Formula  System  Theory  Remark  Log10 of the rate constant of the reaction from the adsorbed state in s⁻¹ (250 °C)
amorphous SiO2 with 4.1 OH per nm²  reaction O-[C8H11O2Si]* + HfCl4 → O-HfCl3* + [C8H11O2Si]Cl at a full inhibitor layer of trimethoxy(phenyl)silane (bound by SiPh(OMe)3 + H* → SiC8H11O2* + CH4O; 2.1 per nm²), 1.45 nm² cell, gas at 10 Pa  transition-state theory on HSE06-D3(BJ)//r2SCAN+rVV10  not checked against measurements; one patch of a glass that a learned potential made; the slab has a lower form; with estimated vibrations  -12.4